Computed values

formula; symmetry; system; functional; remark; result
Cs2Si2Te2S3; P213; (100) surface; r2SCAN+rVV10; -; surface energy 0.20 J/m²
(0 1 0) PaPo2Te3 surface; Cmcm, No. 63; -; r2SCAN+rVV10; -; surface energy 0.10 J/m²
CsSrAsO3; P2_13, No. 198; -; an optimally tuned hybrid with spin-orbit coupling; -; computed band gap 6.57 eV
YGeAsO6; P312; (10-12) surface; r2SCAN; -; surface energy 1.36 J/m²
(10-10) Ti2WRe5 surface; R-3m, No. 166; -; r2SCAN; -; work function 4.25 eV
MnCoSi4; Cmce, No. 64; -; r2SCAN; -; net moment 0.00 μB per atom
K8LiTe; P3m1, No. 156; -; r2SCAN; -; volume 63.3 Å³ per atom
W8CuAl5; P4/mmm, No. 123; -; r2SCAN; -; energy of formation -0.01 eV per atom
UWO6; R-3, No. 148; -; r2SCANh; -; energy of formation -2.72 eV per atom
Li2PdH3; Cmmm, No. 65; -; r2SCAN; -; "shear modulus 47 GPa; Young's modulus 117 GPa"
La2IrSi; Amm2, No. 38; -; r2SCAN; -; volume 25.3 Å³ per atom
Sc8O5N; Pmmm; spin-orbit: if heavy; r2SCAN; -; "logarithmic mean energy of the phonons that couple in r2SCAN, with any correction for spin-orbit coupling 31.1 meV; London penetration depth without defects in r2SCAN, with any correction for spin-orbit coupling 81 nm; coherence length without defects in r2SCAN, with any correction for spin-orbit coupling 268 nm; spread of the superconducting gap over the Fermi surface in r2SCAN, with any correction for spin-orbit coupling 38 %; product of λ and the phonons' mean square energy in r2SCAN, with any correction for spin-orbit coupling 555 meV²; thermodynamic critical field at 0 K 12 mT"
Zn3Al2Si7Se4; P-4m2, No. 115; -; HSE06 with spin-orbit coupling where it matters, over all directions; -; mean electron mass 0.27 electron masses
YGaAl; P6_3/mmc, No. 194; -; r2SCAN; -; bulk modulus 71 GPa
Bi2Ta3S6; P6_3/mcm, No. 193; -; r2SCAN; -; net moment 0.00 μB per atom
CdIn4Al2As4Se4; I-4m2; (100) surface; r2SCAN+rVV10; may be polar; surface energy 0.68 J/m²